First-principles data

revPBE run on cobalt copper oxide CoCuO₄ [Cmmm] finished: total magnetic moment per atom = 0.34 μB/atom
GGA-PBE run on hexagonal FeSe [P6₃/mmc], (10-10) surface, 9.9 Å thick finished: total magnetic moment per atom = 1.25 μB/atom
LDA run on L12 PtNi3 [Pm-3m] finished: total magnetic moment per atom = 0.55 μB/atom [lab value: saturation moment per atom 0.38 μB (Cu3Au type (L1_2), ordered, annealed, ordered; extrapolated to 0 K)]
GGA-PBE run on CrNi₃ intermetallic [I4/mmm], (100) surface, 6.9 Å thick (remark: not the ground state) finished: total magnetic moment per atom = 0.37 μB/atom
GGA-PBE run on ordered Hf₀.₅Ti₀.₅Si, thin film exposing the (010) face, approximately 10 Å thick, indexed in the ordered unit cell, with Zr on the outermost Hf sites finished: total magnetic moment per atom = 0.09 μB/atom
PBE+D3(BJ) run on vanadium tantalum telluride VTaTe₄ [P2/m], 2D sheet, 2L finished: total magnetic moment per atom = 0.24 μB/atom
WC run on manganosite (MnO), (001) surface, 13.3 Å thick (remark: not the ground state) finished: total magnetic moment per atom = 2.41 μB/atom
GGA-PBE run on MnCoPdNi5 [P4/mmm] finished: total magnetic moment per atom = 1.11 μB/atom
r²SCAN run on TaCo₂Cu intermetallic [P3m1], (11-20) surface, 5.3 Å thick finished: total magnetic moment per atom = 0.76 μB/atom
GGA-PBEsol run on Fe₂Mn intermetallic [P-3m1], (0001) surface, 6.0 Å thick (remark: not the ground state; doubtful) finished: total magnetic moment per atom = 0.57 μB/atom
GGA-PBEsol run on MnGa, (110) film, about 9 Å thick ({100} on the underlying cubic axes), with Sn for the outermost Ga finished: total magnetic moment per atom = 1.24 μB/atom
GGA-PBE run on hafnium iron lead germanide Hf₃Fe₃Pb₂Ge [P-6] finished: total magnetic moment per atom = 0.50 μB/atom
GGA-PBE run on Rh, thin film exposing the (001) face, ~12 Å thick, outermost Rh replaced by Co finished: total magnetic moment per atom = 0.83 μB/atom
GGA-PBE run on β-FeB, (001) surface, 6.0 Å thick finished: total magnetic moment per atom = 0.90 μB/atom
GGA-PBE run on lutetium iron aluminum oxide LuFeAlO₄ [Cm] finished: total magnetic moment per atom = 0.57 μB/atom
GGA-PBE run on PdPt₂Ni intermetallic [Pmmm], (110) surface, 4.5 Å thick finished: total magnetic moment per atom = 0.46 μB/atom